DFT results

Q: What does harmonic transition-state theory on optB88-vdW//rev-vdW-DF2 give for the reaction ScCp2Cl* → ScCp2* + Cl* on Al/Sc-terminated Al3Sc(111) (remark: the same calculation in rev-vdW-DF2 missed its lab check on barriers)?
A: The decadic logarithm of the forward rate coefficient in s⁻¹ at 200 °C is 9.5, the decadic logarithm of the forward rate coefficient in s⁻¹ at 300 °C is 10.0, the decadic logarithm of the forward rate coefficient in s⁻¹ at 400 °C is 10.4, the log₁₀(k_−1/s⁻¹), reverse step, per site with θ = 1 for each reacting adsorbate, T = 300 °C is 10.8 and the log10 of the reaction probability per gas-surface collision at 300 °C is 0.0.

Task: estimate the ωB97X-D3(BJ) result for gaseous MoCpH(CO)⁺ (doublet, cation of: carbonyl(cyclopentadienyl)hydridomolybdenum).
Answer: Hirshfeld spin population on the terminal H atom bonded to the central Mo 0.00 and Hirshfeld spin on the bound CO 0.12

Task: estimate the optB88-vdW//r2SCAN+rVV10 result for the reaction Ru(EtCp)2 → C14H17Ru* + H* (by C-H scission; Ru(EtCp)2 = bis(ethylcyclopentadienyl)ruthenium) at a full inhibitor layer of (dimethylamino)trimethylsilane (bound by SiMe3(NMe2) → SiC5H14N* + ½ H2; 2.0 per nm²), less one molecule per cell, on Co(0001) (clean surface) (A = 1.47 nm² per cell) (remark: not checked against measurements).
Answer: E(adsorbed products) − E(separated reactants) -1.10 eV

Q: What does binary-encounter-Bethe (BEB) theory on Hartree-Fock orbitals with an ωB97M-V threshold give for gaseous BFI (name: fluoroiodoboron) (remark: not checked against measurements)?
A: The peak electron-impact total ionization cross section (TICS) is 7.62 Å² and the electron energy at the peak of the ionisation cross section is 64 eV.

Task: estimate the transition-state theory on rev-vdW-DF2//r2SCAN+rVV10 result for (cyclopentadienyl)tris(dimethylamido)hafnium adsorbed on a full inhibitor layer of butylamine (bound by BuNH2 + OH* → C4H10N* + H2O; 4.2 per nm²), less one molecule per cell, on amorphous HfO2 surface with an OH density of 6.7 nm⁻² (1.19 nm² supercell, gas pressure 10 Pa) (remark: not checked against measurements; one patch of a glass that a learned potential made; with estimated vibrations).
Answer: log10 of the equilibrium fractional coverage by the intact molecule at 250 °C, ignoring reactions -9.2

Q: What does ωB97X-D3(BJ) give for gaseous Rh(EtCp)⁻ (quartet, anion of: (ethylcyclopentadienyl)rhodium)?
A: The net Hirshfeld charge on the Rh atom is -0.35 e, the Hirshfeld fragment charge q(EtCp) is -0.65 e, the Hirshfeld spin density on Rh is 2.58 and the Hirshfeld spin population on the ethylcyclopentadienyl ligand is 0.42.

Task: estimate the transition-state theory on rev-vdW-DF2//r2SCAN+rVV10 result for tetrakis(dimethylamido)hafnium adsorbed on a full inhibitor layer of chlorotrimethylsilane (bound by SiMe3Cl → SiC3H9* + Cl*; 2.0 per nm²), less one molecule per cell, on W(110) (clean surface) (1.48 nm² supercell, gas pressure 10 Pa) (remark: not checked against measurements; the inhibitors move aside, over an unknown barrier; with estimated vibrations).
Answer: log10 of the equilibrium fractional coverage by the intact molecule at 250 °C, ignoring reactions -0.1

Q: What does LAK on r2SCAN geometries give for C-doped SiGe (F-43m, 8.7×10²⁰ cm⁻³, 3.7% of Si sites substituted) (ordered alloy supercell, periodic charge-neutral doping, pristine r2SCAN lattice constants, SOC not included) (remark: not checked against measurements)?
A: The v_doped/v_undoped (conduction band velocity, supercell folding corrected, at the filling level for one electron per dopant) is 0.89, the unfolded conduction band (CB) weight at the Fermi level for an electron density equal to the dopant density is 87 %, the fraction of conduction-band weight on carbon at the level one electron per dopant would fill to is 5.4 % and the projected weight of the undoped conduction band on the atom to be replaced, at the level one electron per dopant would reach is 1.7 %.

Task: estimate the B2GP-PLYP-D3(BJ)//ωB97X-D3(BJ) result for the GeBr⁻ + Br dissociation channel of electron attachment to an isolated GeBr2 molecule (remark: not checked against measurements).
Answer: thermochemical threshold E_th(0 K) 2.11 eV

Task: estimate the r2SCAN+rVV10 result for the reaction Al(CH3)3(g) → Al(CH3)2* + CH3* (dissociative adsorption) at two neighbouring atoms of a step's edge (bare C and bare C) on otherwise H-covered 4H-SiC(0001) with bilayer steps (2.62 nm² cell) (remark: its electronic state is in doubt).
Answer: transition-state interatomic distance of the Al–C bond made in the reaction 3.57 Å, transition-state interatomic distance of the C–C bond made in the reaction 2.40 Å, TS bond length of the Al–C bond that is cleaved 2.05 Å and lower bound on the size of the imaginary frequency along the reaction coordinate at the TS 671 cm^-1

Q: What does PBEsol + Boltzmann transport give for orthorhombic Ca2MgPd2 (Immm) (remark: the same calculation in r2SCAN missed its lab check)?
A: The electron mean free path λ along a at 295 K, from the ρλ product and the phonon-limited resistivity is 22.2 nm, the λ_b at 295 K, electron mean free path from (ρλ)_b/ρ_ph,b is 20.4 nm, the electron mean free path λ along c at 295 K, from the ρλ product and the phonon-limited resistivity is 21.0 nm, the current-weighted electron MFP along a at 295 K is 22.9 nm, the b-axis electron mean free path at 295 K (current-weighted average) is 21.6 nm and the current-weighted electron mean free path along the c axis at 295 K is 23.1 nm.

Task: estimate the r2SCAN result for an O atom (neighbours Zn at 1.97 Å (which has 4 O), In at 2.02 Å (5 O), In at 2.11 Å (5 O); H at 1.98 Å; 1.98 Å from the defect) with the most spin in its sphere at interstitial H (charge 0; as H on metal; nearest metals In at 2.1 Å, In at 2.7 Å, In at 2.8 Å, Zn at 3.0 Å and In at 3.4 Å) in low-density amorphous InGaZnO4 (5.53 g/cm³) (remark: a learned potential made the glass; this form is never the stable one in HSE06).
Answer: s-orbital spin population in the atom's PAW sphere 0.009 electrons and l = 1 projected spin population in the atom's PAW augmentation sphere 0.264 electrons

Task: estimate the ωB97X-D3(BJ) result for MoCl4 + SiH2I2 → MoCl3I + SiH2ClI (gas-phase ligand exchange).
Answer: ΔS of reaction at 1 bar and 298 K 13.8 J/(mol K) and vibrational zero-point term in Δ_rH 0.9 kJ/mol

Q: What does r2SCAN + Boltzmann transport with a constant relaxation time give for orthorhombic TaIrSi (Pnma) (geometry optimized at the r²SCAN level, axis convention b < a < c) (remark: this method missed its lab check on Hall coefficients for a constant mean free path; a component's sign depends on the scattering that is assumed)?
A: The ordinary Hall coefficient R_0 at 295 K in a weak field parallel to a (negative for electron-like carriers) is -5.39 ×10⁻¹⁰ m³/C, the ordinary R_H (B ∥ b, B → 0, 295 K) is -0.999 ×10⁻¹⁰ m³/C, the ordinary weak-field Hall coefficient at 295 K with the field along the c axis (negative for electron-like carriers) is -19.3 ×10⁻¹⁰ m³/C and the ordinary R_H at 295 K (low-field limit, directional average, negative if electron-like) is -8.57 ×10⁻¹⁰ m³/C.

Task: estimate the binary-encounter-Bethe (BEB) theory on Hartree-Fock orbitals with an ωB97M-V threshold result for gaseous WCl2(NH2) (name: amidodichlorotungsten) (remark: not checked against measurements; Hartree-Fock's electronic state may differ from DFT's).
Answer: total electron-impact ionization cross section at 10 eV 0.185 Å², total electron-impact ionization cross section at 12 eV 0.541 Å², total electron-impact ionization cross section at 15 eV 2.10 Å², total electron-impact ionization cross section at 20 eV 5.35 Å², total electron-impact ionization cross section at 30 eV 9.55 Å² and total electron-impact ionization cross section at 50 eV 12.8 Å²

Q: What does ωB97X-D3(BJ) give for gaseous Sn(iPr)⁺ (singlet, cation of: isopropyltin)?
A: The net Hirshfeld charge on the Sn atom is 0.84 e and the Hirshfeld charge on the isopropyl group is 0.16 e.